{"compound": "Tl2TeI2Br4", "space_group": "#87", "method": "r2SCAN+rVV10", "effective mass of electrons in the (001) plane [m_0]": 0.93, "electron effective mass along c [m_0]": 0.39}
{"compound": "Co5(P2O7)4", "space_group": "#2", "method": "r2SCAN+U", "conduction-band effective mass along the [101] axis [m_0]": 45}
{"compound": "BiFeO3 (bismuth ferrite)", "space_group": "#12", "method": "r2SCAN+U", "electron effective mass along c [m_0]": 3.0, "electron effective mass along the b axis [m_0]": 9.4, "conduction-band effective mass along the bc-plane normal [m_0]": 30}
{"compound": "Cs3SrSn2Cl9", "space_group": "P-3m1", "method": "r2SCAN+rVV10", "effective mass of electrons in the (001) plane [m_0]": 0.58, "electron effective mass along c [m_0]": 1.1}
{"compound": "Sr2SnS4", "space_group": "Cmmm", "method": "r2SCAN+rVV10", "electron effective mass along c [m_0]": 0.23, "electron effective mass along the b axis [m_0]": 0.41, "effective mass of electrons along the crystallographic a axis [m_0]": 0.45}
{"compound": "AgSO4", "space_group": "Pnma", "method": "DFT (r2SCAN)", "electron effective mass along the b axis [m_0]": 2.2, "electron effective mass along c [m_0]": 2.5, "effective mass of electrons along the crystallographic a axis [m_0]": 3.0}
{"compound": "Zn2(BO3)(OH)", "space_group": "#4", "method": "DFT (r2SCAN)", "conduction-band effective mass along the [10−1] axis [m_0]": 0.49, "electron mass transverse to that direction [m_0]": 0.47}
{"compound": "CdMnAl4Se8", "space_group": "P-4", "method": "r2SCAN+rVV10", "effective mass of electrons in the (001) plane [m_0]": 0.40, "electron effective mass along c [m_0]": 0.48}
{"compound": "MnSn2F6", "space_group": "#164", "method": "r2SCAN+U+rVV10", "effective mass of electrons in the (001) plane [m_0]": 0.59, "electron effective mass along c [m_0]": 0.84}
{"compound": "SrLa2ZnO5", "space_group": "#140", "method": "DFT (r2SCAN)", "effective mass of electrons in the (001) plane [m_0]": 0.74, "electron effective mass along c [m_0]": 2.1}
{"compound": "SrZrO3 (strontium zirconate)", "space_group": "#167", "method": "DFT (r2SCAN)", "effective mass of electrons in the (001) plane [m_0]": 0.84, "electron effective mass along c [m_0]": 0.85}
{"compound": "Ac2UNpO8", "space_group": "#2", "method": "DFT (r2SCAN)", "electron effective mass in a direction tilted 6 degrees from the c axis [m_0]": 17, "effective mass of electrons at an angle of 9° to [1−10] [m_0]": 33}